DFT results

## bare TiSi2 (001) substrate (C54 phase), surface Ti atom (bonded to 8 Si, and to Cl and Hf of the adsorbate; level with the adsorbate-free surface's top heavy atom; one of 2 alike) beside intact adsorbed HfCl4, θ = 0.64 nm⁻²
r²SCAN on r²SCAN+rVV10 geometries results
remark: the thin slab distorts; the surface is metastable, as it has a lower form; partly dissociated, with a bond stretched by over 18%
Ti Bader charge (ground state): 1.32 e
final-state Bader charge of Ti, including the core-hole charge: 0.92 e

## bare TiN(100) surface, surface Ti atom (bonded to 5 N, and to O of the adsorbate; 0.3 Å above the adsorbate-free surface's top heavy atom; one of 3 alike) beside the adsorbed product of the step RuO4 → RuO3* + O*, θ = 0.86 nm⁻²
r²SCAN on r²SCAN+rVV10 geometries results
remark: may be in another magnetic state; the product may have lower forms; may include a change of magnetic state
final-state Bader charge of Ti, including the core-hole charge: 1.63 e
Ti local magnetic moment (spin part, with core hole): 1.41 Bohr magnetons